* HfSn2SSe5 (Cm): SevenNet-l3i5+D3(BJ) (machine-learned potential) lowest optical phonon at the zone centre (negative if imaginary) 39.66 cm⁻¹